Simulation summary

At the r²SCAN level, Mg4TiNb3N8 (R-3m) shows a single-crystal elastic constant C11 of 487 GPa, a single-crystal elastic constant C12 of 114 GPa, a single-crystal elastic constant C13 of 94.9 GPa, a single-crystal elastic constant C33 of 435 GPa, a single-crystal elastic constant C44 of 128 GPa and a single-crystal elastic constant C14 of 1.7 GPa. At the r²SCAN level, Pd5AuIn2 (I4/mmm) shows a single-crystal elastic constant C11 of 228 GPa, a single-crystal elastic constant C12 of 104 GPa, a single-crystal elastic constant C13 of 140 GPa, a single-crystal elastic constant C33 of 199 GPa, a single-crystal elastic constant C44 of 73.7 GPa and a single-crystal elastic constant C66 of 39.7 GPa.